Calculated properties

Crystal  System  Method  Remark  Result
a Si dangling bond (backed by two O and one Si) near the interface of SiO2 on Si0.75Ge0.25(110) strained to Si  1.4 Å into the amorphous SiO2 from interface 1, total charge -1, reaction: Si-H → H in one of that atom's back bonds  r2SCAN + transition-state theory with a kT/h prefactor  one path at one site in one model; the bonds that change differ from those named; an end point may not be fully relaxed; the reactants have a lower arrangement; the same calculation in HSE06 missed its lab check  log10 of the zero-point-energy-corrected forward reaction frequency in Hz (s⁻¹) at 125 °C 10.8; log10 of the zero-point-energy-corrected forward reaction frequency in Hz (s⁻¹) at 400 °C 11.9
regular Si-Si bond near the SiO2/relaxed Si0.5Ge0.5(001) interface  0.7 Å into the Si0.5Ge0.5 from interface 2, total charge 0, reaction: Si-Si + HF → Si-F + H-Si  RPBE + transition-state theory with a kT/h prefactor  one path at one site in one model; not checked against measurements  log10 of the zero-point-energy-corrected forward reaction frequency in Hz (s⁻¹) at 125 °C -2.6; log10 of the zero-point-energy-corrected forward reaction frequency in Hz (s⁻¹) at 400 °C 4.0; log10 kr (s⁻¹, ZPE-corrected, T = 125 °C) -4.7; log10 kr (s⁻¹, ZPE-corrected, T = 400 °C) 2.7